compound, symmetry, method, result, experiment
scandium oxyhydroxide (ScO(OH)), R3m, r²SCAN+rVV10, mass density 3.11 g/cc; cohesive energy 5.88 eV per atom, "ScO(OH) (orthorhombic, Cmcm): density 3020 kg/m³"
NbSiS4, C2/m, "r²SCAN, from the optical spectrum", Drude plasma frequency 1.47 eV, -
PdBeSi3, P3m1, r2SCAN, formation energy from the elements -0.01 eV per atom, -
LuScS2, I41/amd, r2SCAN, mass density 6.36 g/cc; decomposition energy (negative if stable) 8 meV per atom; cohesive energy 5.65 eV per atom; DOS at the Fermi level 0.47 per eV per atom, -
CaY3ScSi3, P-31m, r2SCAN, net spin moment 0.00 Bohr magnetons per atom, -
Rb3In2P3, P-62m, r²SCAN+rVV10, atomic volume 32.2 Å³ per atom, -
Mg3B5C, P-62m, r2SCAN, mass density 2.80 g/cc; decomposition energy (negative if stable) 4 meV per atom; cohesive energy 5.04 eV per atom; DOS at the Fermi level 0.10 per eV per atom, -
AuCu3-type lanthanum tristannide, -, r2SCAN, mass density 7.43 g/cc; decomposition energy (negative if stable) 3 meV per atom; cohesive energy 3.99 eV per atom; DOS at the Fermi level 0.71 per eV per atom, -
Ba2Pd2Ge, Fdd2, r2SCAN, spectrally averaged (400–700 nm) volume-normalised absorption of a small nanosphere in water 20.8 μm² per μm³, -
RbLa(CN2)2, R-3m, HSE06, calculated Eg^dir 4.24 eV, -
KNa2BP2, P42/mnm, DD-RSH-CAM, offset of the lowest direct gap above the band gap calculated with DD-RSH-CAM 0.34 eV, -
CaTc2P2, I4/mmm, PBEsol, lowest plasma frequency ωp along any direction 2.26 eV; maximum plasma frequency over all directions 4.55 eV; rms Fermi velocity 3.79 10⁵ m/s; ρ × λ 12.9 10⁻¹⁶ Ω m²; minimum ρλ over the transport axes 9.7 10⁻¹⁶ Ω m²; ρ × λ (worst-case axis) 37.0 10⁻¹⁶ Ω m², -